- single Hf atom on freestanding 1T-PtS2 monolayer with two S vacancies at nearest sites on opposite faces: HSE06+rVV10 on r2SCAN+rVV10 geometries (remark: not checked against measurements; may not be converged; the empty opening is metastable; leaving the opening costs more; a lower state that displaces an atom of the sheet isn't counted; a site away from the opening is lower) barrier to pass through the sheet from its deepest site 0.77 eV